Formula  System  Functional  Remark  Result
bare W(110)  reaction Hf(MeCp)2Me2 → C14H19Hf* + H* (by C-H scission; Hf(MeCp)2Me2 = dimethylbis(methylcyclopentadienyl)hafnium) at a full inhibitor layer of acetic acid (bound by AcOH → C2H3O2* + ½ H2; 7.4 per nm²), 1.48 nm² cell, gas at 10 Pa  transition-state theory on r2SCAN+rVV10  not checked against measurements; from a constrained structure, not a true saddle; the inhibitors move aside, over an unknown barrier; with estimated vibrations  Arrhenius activation energy of the surface reaction starting from the adsorbed state at 250 °C 4.44 eV; log10 A (s⁻¹), reaction from the adsorbed state, 250 °C 11.3; log10(k/s⁻¹) from the adsorbed state at 250 °C -31.4; log10 of the reactive sticking coefficient at 250 °C -46.3
methylated amorphous SiO2 (a model of SiOCH), with 2.8 Si-CH3 and 1.4 OH per nm²  reaction C4H11O3Si* + H2 → Si(nBu)(OH)3 + H* at a full inhibitor layer of butyltrihydroxysilane (bound by Si(nBu)(OH)3 → SiC4H11O3* + H*; 2.8 per nm²), 1.45 nm² cell, gas at 10 Pa  transition-state theory on rev-vdW-DF2//r2SCAN+rVV10  r2SCAN+rVV10 missed its lab check on layers' densities and losses; one patch of a glass that a learned potential made; the slab may have a lower form  Arrhenius activation energy of the surface reaction starting from the adsorbed state at 250 °C 2.57 eV; log10(k/s⁻¹) from the adsorbed state at 250 °C -14.8; log10 of the reverse rate constant in s⁻¹ at 250 °C 1.5; Ea for desorption of the gaseous product (Arrhenius, 250 °C) 0.79 eV; log10[k_des(product) (s⁻¹)] at 250 °C 11.0; log10 of the reactive sticking coefficient at 250 °C -27.1
hydroxylated (0001) surface of hexagonal La2O3 with 10.0 OH groups per nm²  reaction MoO2Cl2 → MoO2Cl* + Cl*, surface cell area 1.20 nm², p = 10 Pa  transition-state theory on HSE06-D3(BJ)//r2SCAN+rVV10  r2SCAN+rVV10 missed its lab check on sticking probabilities; a higher saddle may lie on the way; an unconfirmed saddle; includes a surface proton's move; other bonds change too; the slab has a lower form; the surface has many forms, and lower ones may exist; with estimated vibrations  Arrhenius activation energy of the surface reaction starting from the adsorbed state at 250 °C 0.13 eV; log10(k/s⁻¹) from the adsorbed state at 250 °C 12.2; log10(r_fwd / s⁻¹) per site at 250 °C, reverse reaction neglected 4.2
clean Ru(0001) surface  reaction CoCp2 → C10H9Co* + H* (by C-H scission; CoCp2 = bis(cyclopentadienyl)cobalt) at a full inhibitor layer of aniline (bound by aniline → C6H6N* + ½ H2; 1.9 per nm²), less one molecule per cell,, surface cell area 1.57 nm², p = 10 Pa  transition-state theory on optB88-vdW//r2SCAN+rVV10  not checked against measurements; with estimated vibrations  Arrhenius activation energy of the surface reaction starting from the adsorbed state at 250 °C 0.24 eV; log10(k/s⁻¹) from the adsorbed state at 250 °C 10.8; log10 of the reverse rate constant in s⁻¹ at 250 °C 5.4; log10 of the reactive sticking coefficient at 250 °C 0.0
silicon (100)-(2×1) surface in which every dimer carries one NH2 group and one hydrogen atom (NH2 always on the same side of the row)  reaction [C4H9S]* + MoO2Cl2 → Cl* + [C4H9S]MoO2Cl at a full inhibitor layer of butanethiol (bound by BuSH + NH2* → C4H9S* + NH3; 3.4 per nm²), surface cell area 1.18 nm², p = 10 Pa  transition-state theory on optB88-vdW//r2SCAN+rVV10  not checked against measurements; an unconfirmed saddle; with estimated vibrations  Arrhenius activation energy of the surface reaction starting from the adsorbed state at 400 °C 1.16 eV; log10(k/s⁻¹) from the adsorbed state at 400 °C 1.6; log10 of the reverse rate constant in s⁻¹ at 400 °C 2.6; log10 of the reactive sticking coefficient at 400 °C -12.0
clean Cu(100) surface  reaction Ru(EtCp)2 → C14H17Ru* + H* (by C-H scission; Ru(EtCp)2 = bis(ethylcyclopentadienyl)ruthenium) at a full inhibitor layer of butanethiol (bound by BuSH → C4H9S* + ½ H2; 5.9 per nm²), surface cell area 1.01 nm², p = 10 Pa  transition-state theory on rev-vdW-DF2//r2SCAN+rVV10  not checked against measurements; a surface atom is drawn up, over an unknown barrier; crowded by its periodic images; from a constrained structure, not a true saddle; its electronic state is in doubt; with estimated vibrations  Arrhenius activation energy of the surface reaction starting from the adsorbed state at 250 °C 4.23 eV; log10(k/s⁻¹) from the adsorbed state at 250 °C -27.1
non-crystalline HfO2 with 6.7 surface OH groups per square nanometer  reaction C8H11O3Si* + H2O → C8H12O3Si + OH* at a full inhibitor layer of trimethoxy(phenyl)silane (bound by SiPh(OMe)3 + H* → SiC8H11O2* + CH4O; 2.5 per nm²), surface cell area 1.19 nm², p = 10 Pa  transition-state theory on HSE06-D3(BJ)//r2SCAN+rVV10  r2SCAN+rVV10 missed its lab check on layers' densities and losses; a higher saddle may lie on the way; an unconfirmed saddle; one patch of a glass that a learned potential made; with estimated vibrations  Arrhenius activation energy of the surface reaction starting from the adsorbed state at 250 °C 1.12 eV; log10(k/s⁻¹) from the adsorbed state at 250 °C 4.5; log10 of the reactive sticking coefficient at 250 °C -8.9
hydroxyl-covered wurtzite ZnO(0001) (bridging OH coverage 5.6 nm⁻²)  reaction O-H* + Hf(NMe2)4 → O-Hf(NMe2)3* + HNMe2 (Hf(NMe2)4 = tetrakis(dimethylamido)hafnium) at a full inhibitor layer of (dimethylamino)trimethylsilane (bound by SiMe3(NMe2) + H* → SiC3H9* + C2H7N; 2.8 per nm²), less one molecule per cell,, surface cell area 1.44 nm², p = 10 Pa  transition-state theory on rev-vdW-DF2//r2SCAN+rVV10  not checked against measurements; other bonds change too; the polar slab has an unscreened field; with estimated vibrations  Arrhenius activation energy of the surface reaction starting from the adsorbed state at 250 °C 0.57 eV; log10(k/s⁻¹) from the adsorbed state at 250 °C 7.6; log10 of the reverse rate constant in s⁻¹ at 250 °C 9.5; log10 of the reactive sticking coefficient at 250 °C -5.0
amorphous MoO3 with 4.1 OH/nm² (model of the native oxide on Mo)  reaction Ru(EtCp)2 → C14H17Ru* + H* (by C-H scission; Ru(EtCp)2 = bis(ethylcyclopentadienyl)ruthenium) at a full inhibitor layer of ethanol (bound by EtOH + OH* → C2H5O* + H2O; 3.4 per nm²), less one molecule per cell,, surface cell area 1.46 nm², p = 10 Pa  transition-state theory on HSE06-D3(BJ)//r2SCAN+rVV10  not checked against measurements; from a constrained structure, not a true saddle; its electronic state is in doubt; one patch of a glass that a learned potential made; the adsorbed precursor is ionized, so this holds only at about one per cell; with estimated vibrations  Arrhenius activation energy of the surface reaction starting from the adsorbed state at 250 °C 1.40 eV; log10(k/s⁻¹) from the adsorbed state at 250 °C 0.1; log10(r_fwd / s⁻¹) per site at 250 °C, reverse reaction neglected -2.8
clean Pt(111) surface  reaction MoO2Cl2 → MoO2Cl* + Cl* at a full inhibitor layer of butylphosphonic acid (bound by BuPO3H2 → PC4H10O3* + ½ H2; 4.8 per nm²), less one molecule per cell,, surface cell area 1.67 nm², p = 10 Pa  transition-state theory on optB88-vdW//r2SCAN+rVV10  not checked against measurements; an unconfirmed saddle; the reference layer relaxed to a lower form; with estimated vibrations  Arrhenius activation energy of the surface reaction starting from the adsorbed state at 400 °C 0.90 eV; log10(k/s⁻¹) from the adsorbed state at 400 °C 6.5; log10 of the reverse rate constant in s⁻¹ at 400 °C 10.7; log10(r_fwd / s⁻¹) per site at 400 °C, reverse reaction neglected 4.2
clean (100) surface of TiN  reaction Mo(CO)6 → Mo(CO)5* + CO* at a full inhibitor layer of hexafluoroacetylacetone (enol) (bound by Hhfac → C5HO2F6* + ½ H2; 2.8 per nm²), less one molecule per cell,, surface cell area 1.78 nm², p = 10 Pa  transition-state theory on optB88-vdW//r2SCAN+rVV10  not checked against measurements; its electronic state is in doubt; with estimated vibrations  Arrhenius activation energy of the surface reaction starting from the adsorbed state at 250 °C 1.55 eV; log10(k/s⁻¹) from the adsorbed state at 250 °C -1.8; log10 of the reverse rate constant in s⁻¹ at 250 °C 6.3; log10(r_fwd / s⁻¹) per site at 250 °C, reverse reaction neglected -10.4
wurtzite CoO(0001) with 5.7 bridging OH per nm² (a model of cobalt's native oxide)  reaction Ru(tmm)(CO)3 → C7H5O3Ru* + H* (by C-H scission, and then H2O leaves to the gas; Ru(tmm)(CO)3 = tricarbonyl(trimethylenemethane)ruthenium) at a full inhibitor layer of aniline (bound by aniline + OH* → C6H6N* + H2O; 3.6 per nm²), less one molecule per cell,, 1.40 nm² cell, gas at 10 Pa  transition-state theory on HSE06-D3(BJ)//r2SCAN+rVV10  not checked against measurements; an unconfirmed saddle; with estimated vibrations  Arrhenius activation energy of the surface reaction starting from the adsorbed state at 250 °C 1.04 eV; log10(k/s⁻¹) from the adsorbed state at 250 °C 1.9; log10 of the reactive sticking coefficient at 250 °C -10.3
clean Mo(110) surface  reaction Mo(CO)6 → Mo(CO)5* + CO* at a full inhibitor layer of 3-hexyne (bound by hexyne → C6H9* + ½ H2; 3.3 per nm²), surface cell area 1.54 nm², p = 10 Pa  transition-state theory on r2SCAN+rVV10  not checked against measurements; an unconfirmed saddle; with estimated vibrations  Arrhenius activation energy of the surface reaction starting from the adsorbed state at 250 °C 1.56 eV; log10 A (s⁻¹), reaction from the adsorbed state, 250 °C 9.0; log10(k/s⁻¹) from the adsorbed state at 250 °C -6.1; log10 of the reverse rate constant in s⁻¹ at 250 °C -8.1; log10 of the reactive sticking coefficient at 250 °C -19.0
non-crystalline Al2O3 with 7.2 surface OH groups per square nanometer  reaction [C8H11O2Si]* + Mo(CO)6 → [C8H11O2Si]Mo(CO)5* + CO at a full inhibitor layer of trimethoxy(phenyl)silane (bound by SiPh(OMe)3 + H* → SiC8H11O2* + CH4O; 1.8 per nm²), surface cell area 1.11 nm², p = 10 Pa  transition-state theory on r2SCAN+rVV10  not checked against measurements; one patch of a glass that a learned potential made; the slab has a lower form; with estimated vibrations  Arrhenius activation energy of the surface reaction starting from the adsorbed state at 250 °C 1.29 eV; log10 A (s⁻¹), reaction from the adsorbed state, 250 °C 12.9; log10(k/s⁻¹) from the adsorbed state at 250 °C 0.4; log10 of the reverse rate constant in s⁻¹ at 250 °C 8.1; log10 of the reactive sticking coefficient at 250 °C -11.2
bare NiAl(110)  reaction Hf(NMe2)4 → Hf(NMe2)3* + NMe2* (Hf(NMe2)4 = tetrakis(dimethylamido)hafnium) at a full inhibitor layer of butanethiol (bound by BuSH → C4H9S* + ½ H2; 6.5 per nm²), less one molecule per cell,, 0.92 nm² cell, gas at 10 Pa  transition-state theory on r2SCAN+rVV10  not checked against measurements; a lower path may exist; a surface atom is drawn up, over an unknown barrier; an inhibitor lifts off the surface, over an unknown barrier; an unconfirmed saddle; includes a rearrangement of the surface; the inhibitors move aside, over an unknown barrier; the reference layer relaxed to a lower form; with estimated vibrations  Arrhenius activation energy of the surface reaction starting from the adsorbed state at 250 °C 2.68 eV; log10 A (s⁻¹), reaction from the adsorbed state, 250 °C 8.5; log10(k/s⁻¹) from the adsorbed state at 250 °C -17.3; log10(r_fwd / s⁻¹) per site at 250 °C, reverse reaction neglected -25.2
NiSi(010) without adsorbates, in the Pnma convention that takes b as the shortest axis  reaction Ru(EtCp)2 → Ru(EtCp)* + EtCp* (Ru(EtCp)2 = bis(ethylcyclopentadienyl)ruthenium) at a full inhibitor layer of (dimethylamino)trimethylsilane (bound by SiMe3(NMe2) → SiC5H14N* + ½ H2; 0.9 per nm²), surface cell area 1.13 nm², p = 10 Pa  transition-state theory on optB88-vdW//r2SCAN+rVV10  not checked against measurements; from a constrained structure, not a true saddle; the slab has a lower form; with estimated vibrations  Arrhenius activation energy of the surface reaction starting from the adsorbed state at 250 °C 2.10 eV; log10(k/s⁻¹) from the adsorbed state at 250 °C -7.2; log10 of the reverse rate constant in s⁻¹ at 250 °C -8.8; log10 of the reactive sticking coefficient at 250 °C -12.7
amorphous Ta2O5 with 4.7 OH per nm², carrying the product of Ru(PhEt)(Et-chd) → RuC8H12* + C8H10* (and then C8H10 leaves to the gas)  reaction Ru(Et-chd)* + H2 → Ru(H2)* + Et-chd (with the co-reactant's H-H bond parted), 1.27 nm² cell, gas at 10 Pa  transition-state theory on r2SCAN+rVV10  not checked against measurements; a barrierless path may exist; a higher saddle may lie on the way; a lower path may exist; includes a rearrangement of the surface; one patch of a glass that a learned potential made; the precursor's own reaction is doubtful; the slab has a lower form  Arrhenius activation energy of the surface reaction starting from the adsorbed state at 250 °C 1.30 eV; log10 A (s⁻¹), reaction from the adsorbed state, 250 °C 13.3; log10(k/s⁻¹) from the adsorbed state at 250 °C 0.8
clean Co(0001) surface  reaction CoCp(CO)2 → Co(CO)2* + C5H5* (CoCp(CO)2 = dicarbonyl(cyclopentadienyl)cobalt) at a full inhibitor layer of butanethiol (bound by BuSH → C4H9S* + ½ H2; 6.1 per nm²), surface cell area 1.47 nm², p = 10 Pa  transition-state theory on optB88-vdW//r2SCAN+rVV10  not checked against measurements; from a constrained structure, not a true saddle; the inhibitors move aside, over an unknown barrier; the top may be a constrained point on the way into the layer; with estimated vibrations  Arrhenius activation energy of the surface reaction starting from the adsorbed state at 250 °C 4.14 eV; log10(k/s⁻¹) from the adsorbed state at 250 °C -27.9; log10 of the reactive sticking coefficient at 250 °C -41.6
β-Si3N4(0001) terminated with 6.0 Cl/nm² and 6.0 NH/nm²  reaction Cl* + RuO4 → RuO4Cl* (bound by one of its O in the place of that Cl), surface cell area 1.50 nm², p = 10 Pa  transition-state theory on HSE06-D3(BJ)//r2SCAN+rVV10  r2SCAN+rVV10 missed its lab check on sticking probabilities; a lower path may exist  Arrhenius activation energy of the surface reaction starting from the adsorbed state at 250 °C 1.96 eV; log10(k/s⁻¹) from the adsorbed state at 250 °C -7.4; log10(r_fwd / s⁻¹) per site at 250 °C, reverse reaction neglected -16.0
amorphous WO3 with 4.1 OH per nm² (a model of tungsten's native oxide)  reaction O-H* + MoCl5 → O-MoCl4* + HCl at a full inhibitor layer of acetic acid (bound by AcOH + OH* → C2H3O2* + H2O; 3.4 per nm²), 1.46 nm² cell, gas at 10 Pa  transition-state theory on r2SCAN+rVV10  not checked against measurements; an unconfirmed saddle; may be too low, as electrons probably enter the slab's coarsely sampled conduction band; one patch of a glass that a learned potential made; with estimated vibrations  Arrhenius activation energy of the surface reaction starting from the adsorbed state at 400 °C 1.74 eV; log10 A (s⁻¹), reaction from the adsorbed state, 400 °C 14.1; log10(k/s⁻¹) from the adsorbed state at 400 °C 1.1; log10 of the reactive sticking coefficient at 400 °C -9.6
Ru(0001) surface covered by disordered RuO2 with 3.8 OH/nm² (Ru native-oxide model)  reaction O-H* + Hf(NMe2)4 → O-Hf(NMe2)3* + HNMe2 (Hf(NMe2)4 = tetrakis(dimethylamido)hafnium) at a full inhibitor layer of bis(dimethylamino)dimethylsilane (bound by SiMe2(NMe2)2 + H* → SiC4H12N* + C2H7N; 1.9 per nm²), surface cell area 1.57 nm², p = 10 Pa  transition-state theory on rev-vdW-DF2//r2SCAN+rVV10  not checked against measurements; from a constrained structure, not a true saddle; its electronic state is in doubt; one patch of a glass that a learned potential made; the top may be a constrained point on the way into the layer; with estimated vibrations  Arrhenius activation energy of the surface reaction starting from the adsorbed state at 250 °C 0.97 eV; log10(k/s⁻¹) from the adsorbed state at 250 °C 3.7; log10 of the reverse rate constant in s⁻¹ at 250 °C 3.9; log10 of the reactive sticking coefficient at 250 °C -12.8
non-crystalline TiO2 with 4.1 surface OH groups per square nanometer  reaction O-H* + TiCl4 → O-TiCl3* + HCl at a full inhibitor layer of (dimethylamino)trimethylsilane (bound by SiMe3(NMe2) + H* → SiC3H9* + C2H7N; 3.4 per nm²), less one molecule per cell,, surface cell area 1.46 nm², p = 10 Pa  transition-state theory on ωB97M-V//r2SCAN+rVV10  not checked against measurements; one patch of a glass that a learned potential made; with estimated vibrations  Arrhenius activation energy of the surface reaction starting from the adsorbed state at 250 °C 0.97 eV; log10(k/s⁻¹) from the adsorbed state at 250 °C 3.8; log10 of the reverse rate constant in s⁻¹ at 250 °C 5.4; log10 of the reactive sticking coefficient at 250 °C -2.9
distorted cubic TaN(100), bare  reaction aniline → C6H6N* + H* (by C-H scission, on the surface's metal atoms), surface cell area 1.54 nm², p = 10 Pa  transition-state theory on rev-vdW-DF2//r2SCAN+rVV10  this method missed its lab check on sticking probabilities; a structure isn't fully relaxed; its electronic state is in doubt; the ideal slab's distortion is peculiar to this cell  Arrhenius activation energy of the surface reaction starting from the adsorbed state at 250 °C 1.26 eV; log10(k/s⁻¹) from the adsorbed state at 250 °C 1.5; log10 of the reverse rate constant in s⁻¹ at 250 °C 0.3; log10 of the reactive sticking coefficient at 250 °C 0.0
hydroxylated monoclinic ZrO2(-111), with 4.5 bridging OH per nm², carrying the product of O-H* + Ru(dmpd)2 → O-Ru(dmpd)* + Hdmpd  reaction Ru(dmpd)* + H2 → RuH(dmpd)* + H* (with that H on an atom that held the fragment), surface cell area 1.33 nm², p = 10 Pa  transition-state theory on rev-vdW-DF2//r2SCAN+rVV10  not checked against measurements; includes a rearrangement of the surface; the precursor's own reaction is doubtful  Arrhenius activation energy of the surface reaction starting from the adsorbed state at 250 °C 0.81 eV; log10(k/s⁻¹) from the adsorbed state at 250 °C 6.0; log10(r_fwd / s⁻¹) per site at 250 °C, reverse reaction neglected -2.3